| formula | system | functional | remark | result |
|---|---|---|---|---|
| wurtzite-type GaN with scandium substituted on 16.7% of the cation sites | (0001) film at +1% biaxial strain, one quasi-random Ga40Sc8N48 cell, single domain | DFT-PBEsol | not checked against measurements | elastic modulus C11 289 GPa; elastic modulus C12 122 GPa; elastic modulus C13 106 GPa; elastic modulus C33 274 GPa; elastic modulus C44 82 GPa |
| wurtzite-type AlN with yttrium substituted on 8.33% of the cation sites | (0001) film at -2% biaxial strain, one quasi-random Al44Y4N48 cell, single domain | DFT-PBEsol | not checked against measurements | elastic modulus C11 359 GPa; elastic modulus C12 159 GPa; elastic modulus C13 121 GPa; elastic modulus C33 347 GPa; elastic modulus C44 89 GPa |
| polar Pca2₁ phase of Hf₀.₅Zr₀.₅O₂ with 6.25 cat.% La and compensating vacancies on 1.56% of O sites | (111) film at -3% biaxial strain, one quasi-random Hf15Zr15La2O63 cell, single domain, axis 1 the long one and 3 along the polarization as counted from fluorite | DFT-r2SCAN | not checked against measurements | elastic modulus C11 384 GPa; elastic modulus C22 386 GPa; elastic modulus C33 394 GPa; elastic modulus C23 137 GPa; elastic modulus C13 135 GPa; elastic modulus C12 160 GPa |
| Zn,O-codoped wurtzite Al₀.₇₅Sc₀.₂₅N with 2.08% of the cation sites occupied by Zn and 2.08% of the anion sites by O | stress-free, one quasi-random Al35Sc12ZnN47O cell, single domain | DFT-PBEsol | not checked against measurements | elastic modulus C11 307 GPa; elastic modulus C12 143 GPa; elastic modulus C13 127 GPa; elastic modulus C33 225 GPa; elastic modulus C44 95 GPa |
| polar Pca2₁ phase of Hf₀.₅Zr₀.₅O₂ with 3.12 cat.% Zn and compensating vacancies on 1.56% of O sites | (111) film at -2% biaxial strain, one quasi-random Zr16Hf15ZnO63 cell, single domain, axis 1 the long one and 3 along the polarization as counted from fluorite | r²SCAN+rVV10 | not checked against measurements | elastic modulus C11 414 GPa; elastic modulus C22 400 GPa; elastic modulus C33 386 GPa; elastic modulus C23 135 GPa; elastic modulus C13 133 GPa; elastic modulus C12 170 GPa |
| Al–Sc co-doped polar o-phase ZrO₂ (Pca2_1) with Al on 3.12% and Sc on 3.12% of cation sites, compensated by vacancies on 1.56% of O sites | stress-free, one quasi-random Zr30AlScO63 cell, single domain, axis 1 the long one and 3 along the polarization as counted from fluorite | DFT-PBEsol | not checked against measurements | elastic modulus C11 331 GPa; elastic modulus C22 367 GPa; elastic modulus C33 364 GPa; elastic modulus C23 124 GPa; elastic modulus C13 102 GPa; elastic modulus C12 135 GPa |
| polar Pca2₁ phase of Hf₀.₅Zr₀.₅O₂ with 6.25 cat.% Lu and compensating vacancies on 1.56% of O sites | (001) film at -2% biaxial strain, one quasi-random Hf15Zr15Lu2O63 cell, single domain, axis 1 the long one and 3 along the polarization as counted from fluorite | r²SCAN+rVV10 | not checked against measurements | elastic modulus C11 441 GPa; elastic modulus C22 398 GPa; elastic modulus C33 419 GPa; elastic modulus C23 150 GPa; elastic modulus C13 143 GPa; elastic modulus C12 201 GPa |
| polar orthorhombic (Pca21) ZrO2 with Gd on 12.5% of the cation sites and compensating vacancies on 3.12% of the O sites | (001) film at 0% biaxial strain, one quasi-random Zr28Gd4O62 cell, single domain, axis 1 the long one and 3 along the polarization as counted from fluorite | DFT-r2SCAN | not checked against measurements; a more distorted form of the stress-free polar phase is lower | elastic modulus C11 322 GPa; elastic modulus C22 356 GPa; elastic modulus C33 371 GPa; elastic modulus C23 131 GPa; elastic modulus C13 112 GPa; elastic modulus C12 133 GPa |